Simulation summary

Compound & Space group & Case & Theory & Remark & Result \\
\hline
dissociation of adsorbed MoBr4 into adsorbed MoBr3 and Br on O-precovered Mo(110) (10.7 O atoms per nm²) & - & 1.12 nm² of surface per periodic cell & harmonic transition-state theory on rev-vdW-DF2 & this method missed its lab check on clean surfaces' barriers; a bond is so stretched that an adsorbate may be little more than its pieces; the layer rearranges into a higher form than its reference, and a lower one may exist; it may split as it lands; the layer has a lower arrangement that the search missed; may be too fast, as any rise to the separated fragments isn't counted & log10(k_f/s⁻¹) at 200 °C 12.0; log10(k_f/s⁻¹) at 300 °C 12.1; log10(k_f/s⁻¹) at 400 °C 12.2 \\
diamond cubic Si & - & Be_i, charge +1, spin 1/2, about D3d symmetry, nucleus: Si with 4 Si at 2.35 to 2.36 Å, 5.92 Å from the atom with the most spin, mean of 2 alike & r2SCAN on HSE06 geometries & rough, as it's sensitive to the k-mesh; the isotropic part lacks core polarization & ²⁹Si isotropic hf coupling (A_xx + A_yy + A_zz)/3 -5.92 MHz; ²⁹Si anisotropic hyperfine parameter b (with A∥ = a + 2b) -0.75 MHz \\
SiO2 on Si(001) (model 3) & - & Si dangling bond (backed by three Si, a centre of the Pb family) with B in place of the Si (charge -1; spin moment 1 μB; 1.1 Å into the Si from the interface; nearest its centre are B at 0.0 Å, Si at 1.9 Å and Si at 2.0 Å) in a stack & PBEsol on HSE06 geometries & atoms' shifts narrowly missed their lab check; one small model of the interface & defect-induced initial-state Si 2p core-level shift for one atom 3.6 Å from the defect center -0.27 eV; defect-induced Si 2p XPS binding energy shift in the initial-state approximation, averaged over 2 atoms located 3.7 Å from the center of the defect -0.27 eV; defect-induced initial-state Si 2p core-level shift for one atom 3.9 Å from the defect center -0.23 eV; defect-induced initial-state Si 2p core-level shift for one atom 4.0 Å from the defect center -0.27 eV; defect-induced O 1s core-level binding energy shift (initial-state approximation, single atom at 4.1 Å from the defect centre, lower-valued of 2 groups there) -0.31 eV; defect-induced initial-state O 1s binding-energy shift for one atom 4.1 Å from the defect center (higher-valued of 2 site types at that distance) -0.22 eV \\
reaction Rh(cyclo[CCHCHCHCH])* → Rh* + cyclo[CCHCHCHCH]* on Si-terminated MnP-type RhSi(011) (axes b < a < c) precovered with 15.2 Si per nm² & - & 1.58 nm² of surface per periodic cell & harmonic transition-state theory on RPBE//rev-vdW-DF2 & the saddle has no imaginary mode on a rigid slab; the surface itself rearranges & log10 of the backward rate constant in site⁻¹ s⁻¹ at 300 °C and unit coverages 4.1 \\
m-HfO2 in P21/c with Se replacing anions on 1.56% of anion sites & - & no applied stress or strain, modeled with a Hf32O63Se cell & r2SCAN+rVV10 & - & effective coordination number of hafnium 6.7; mean bond length around Hf 2.132 Å; effective coordination number of oxygen 3.4; mean bond length around O 2.131 Å; effective coordination number of selenium 3.6; mean bond length around Se 2.549 Å \\
β-Ga2O3 & - & N_i, neutral charge state, 1 unpaired electron, defect concentration 1 × 10²⁰ cm⁻³ & r2SCAN + T-matrix and Boltzmann transport & this method missed its lab check; leaves out scattering by the defect's spin or reorientation & mode-averaged phonon-defect scattering rate at 1.5 THz with only the interatomic force constants (IFCs) perturbed 1.1 ns⁻¹; mode-averaged phonon-defect scattering rate at 2 THz with only the interatomic force constants (IFCs) perturbed 4.5 ns⁻¹; mode-averaged phonon-defect scattering rate at 3 THz with only the interatomic force constants (IFCs) perturbed 38 ns⁻¹; mode-averaged phonon-defect scattering rate at 4 THz with only the interatomic force constants (IFCs) perturbed 58 ns⁻¹; mode-averaged phonon-defect scattering rate at 6 THz with only the interatomic force constants (IFCs) perturbed 68 ns⁻¹ \\
α-quartz SiO2 & P3221 & C on Si's site next to Hf on Si's site, charge +1, spin 1/2, about C1 symmetry, nucleus: O with 1 Si at 1.68 Å, with the most spin & hybrid DFT (HSE06) & - & ¹⁷O A-tensor eigenvalue of smallest magnitude 89.8 MHz; principal component of A(¹⁷O) with the second-largest magnitude 91.6 MHz; principal component of A(¹⁷O) with the largest absolute value -310 MHz; core-polarization contribution to the ¹⁷O isotropic hyperfine coupling constant 112 MHz \\
bare Ru(10-10) & - & ordered monolayer of the thiol C4H10S (R-SH → RS* + ½ H2, R = butyl), 4.36 molecules per nm², 1 per cell & optB88-vdW on rev-vdW-DF2 geometries & this kind of calculation missed its lab check; such changes were mostly too negative; noisy by about 0.05 eV & work function change upon coating -1.07 eV \\
tetragonal ordered AlSb0.5As0.5 & P-4m2 & Zn_Al, atomically ordered alloy & DD-RSH-CAM & - & closest zinc–arsenic distance, charge state 0 2.48 Å; displacement of Zn from the lattice site in charge state 0 0.12 Å; closest zinc–arsenic distance, charge state -1 2.51 Å; displacement of Zn from the lattice site in charge state -1 0.03 Å \\
the aqueous cleavage of the Si-H bond of Si(SiH3)3-H (a cluster model of silicon) by HF2⁻ & - & 6 further explicit waters, etchant at 1 mol/L, an alternative to the lowest path found, direct path with no adduct & ωB97M-V/SMD//B3LYP-D4 & this method missed its lab check & ΔG‡ at 25 °C (maximum rise in G from the reactants or any prior minimum) 106.7 kJ/mol \\
bare (110) surface of rutile SnO2 & - & F atom (in F5Mo; bonded to Mo; F-Mo 1.85 Å) of reacted MoF6 (split into F5Mo (on O and Sn) and F (on Sn)), surface coverage 0.78 nm⁻² & r2SCAN on r2SCAN+rVV10 geometries & other products may be lower; less sure, as electrons probably drifted into a level that the hole pulls down & net Bader charge of the core-ionized fluorine atom, core-hole charge included 0.06 e; screening electrons gained by the adsorbate with the core hole (Bader count, which overstates charge transfer) 0.45 \\
the reaction Al(acac)(CH3)2* → Al(acac)(CH3)* + CH3* on Ni(111) & - & acac: acetylacetonate & harmonic transition-state theory on rev-vdW-DF2 & this method missed its lab check on barriers; DFT didn't follow the whole path & log10 of the backward rate constant in site⁻¹ s⁻¹ at 300 °C and unit coverages 4.4; log10 of the fraction of gas-phase collisions with the surface that lead to reaction at 300 °C 0.0 \\
loss of one H atom from adsorbed HCOOH to the Ir(111) surface, leaving HCOO* and H*, at a CO precoverage of 3.9 per nm² & - & 1.03 nm² of surface per periodic cell & RPBE//rev-vdW-DF2 & - & E_a,rev (from separately adsorbed products) 0.76 eV; change in transition-state energy from the clean surface, with both energies relative to the gas 0.37 eV \\
a-La2O3 on a-HfO2 & - & O atom (bonded to 3 La at 2.26 to 2.37 Å; 3.8 Å from the defect's centre; 6.2 Å into the amorphous La2O3 from the interface) at an O vacancy (charge +1; spin moment 1 μB; 3.5 Å into the amorphous La2O3 from the interface) in a stack & r2SCAN ΔSCF on HSE06 geometries & atoms' shifts narrowly missed their lab check; one small model of the interface; the mean of any spin-split line & O 1s binding energy shift relative to the average inside the defect-free amorphous La2O3 -0.16 eV \\
trigonal NTa2 & P-31m & bound Ar–vacancy pair, with the vacancy on the Ta site,, Ar with 4 N and 5 Ta neighbors & DFT (r2SCAN) & - & shortest Ar-N interatomic distance 2.46 Å; shortest Ar-Ta interatomic distance 2.60 Å; off-centre distance of argon from the closest ideal tantalum site (vacated) 0.74 Å \\
the intermediate in the aqueous cleavage of the Si-H bond of SiH(OH)2-H by water & - & 3 further explicit waters, in pure water, associative path; at this point: adduct & B3LYP-D4/C-PCM & - & Si–H(leaving group) distance 1.525 Å \\
gaseous GaMe2(SiMe3) & - & name: dimethyl(trimethylsilyl)gallium & binary-encounter-Bethe (BEB) theory on G0W0 levels//ωB97X-D3(BJ) & this method missed its lab check & maximum total electron ionization cross section σ_max 23.7 Å² \\
OH⁻ attack on cluster-modeled low-k organosilicate (Si(OH)3-CH3) in water with Si-C bond rupture & - & 1 explicit waters beyond the reactants, c(etchant) = 1 mol/L, associative & ωB97M-V/SMD//B3LYP-D4 & this method missed its lab check; B3LYP-D4 and ωB97M-V disagree, so the saddle may be misplaced; with so few waters the barrier may be far off & ΔG‡ at 25 °C (maximum rise in G from the reactants or any prior minimum) 109.5 kJ/mol; decadic logarithm of the Eyring–Polanyi rate per bond in s⁻¹ at 25 °C with etchant at 1 mol dm⁻³ -6.4; log10 of the bimolecular Eyring rate constant per bond (L mol⁻¹ s⁻¹, 25 °C, dilute limit) -3.8 \\
monoclinic O2Zr & - & vanadium on the zirconium site, charge +2, spin 1/2, about C1 symmetry, nucleus: V with 6 O at 1.71 to 2.35 Å, part of the defect, 2.86 Å from the atom with the most spin & DD-PBE0 on HSE06 geometries & a lower, rearranged state exists & atomic spin population (Voronoi partitioning) -0.018 electrons \\
aminated monoclinic HfO2(001), with 3.8 bridging NH2 and 3.8 bridging OH per nm² & - & C atom (in C7H5CoO2; bonded to H, 2 C and Co; one of 5 alike) of reacted CoCp(CO)2 (turned into C7H7CoNO2 (with NH2 from the slab, on Hf)), coverage 0.95 per nm² & PBEsol ΔSCF on r2SCAN+rVV10 geometries & its lab check passed, but had no case like this; the surface is metastable, as it has a lower form; other products may be lower; less sure, as electrons probably drifted into a level that the hole pulls down & C 1s binding energy (referenced to the vacuum level of the adsorbate-free surface, calibrated to one measured line) 289.18 eV \\
amorphous InZnO_x (In/Zn = 1/5) & - & O atom (bonded to 1 In and 4 Zn at 2.00 to 2.17 Å), quenched, defect-free, sample ID 3 & HSE06 on r2SCAN geometries & such values missed their lab check; a learned potential made the glass; the sign means little, as η is near 1 & ¹⁷O NMR quadrupolar coupling parameter C_Q -2.15 MHz \\
pristine aluminum (111) substrate & - & surface Al atom (bonded to 9 Al, and to Cl of the adsorbate; 0.1 Å above the adsorbate-free surface's top heavy atom) beside the adsorbed product of the step BCl3 → BCl2* + Cl*, surface coverage 0.91 nm⁻² & r2SCAN ΔSCF on r2SCAN+rVV10 geometries & its lab check passed, but had no case like this; the product may have lower forms & Al 2p3/2 core-level binding energy (CLBE, Fermi-level reference, aligned to one measured peak) 73.08 eV; Al 2p3/2 chemical shift referenced to the substrate's own Al 2p3/2 line 0.43 eV; initial-state contribution to the Al 2p3/2 core-level shift relative to the substrate peak 0.47 eV; ΔBE_final(Al 2p3/2) vs. substrate peak -0.04 eV \\
aqueous-phase [Cr(C3H4N2)2(H2O)4]3+ & - & octahedral, quartet, ligand bound by 2 ring N, protonated at ring N ×2; ligand, in any protonation state: imidazole & ωB97M-V/SMD//B3LYP-D4 with no outer waters & - & Wiberg bond index (WBI) for Cr–N(ligand ring) 0.46; WBI_min(Cr–OH2) 0.30; largest Cr–O(water) Wiberg bond index 0.35 \\
diamond-cubic Ge & Fd-3m & interstitial Mn, at the measured lattice, charge +2, spin 5/2, about Td symmetry, nucleus: Mn with 10 Ge at 2.57 to 2.88 Å, part of the defect and with the most spin & DD-PBE0 on HSE06 geometries & - & atomic spin population (Voronoi partitioning) 4.051 electrons \\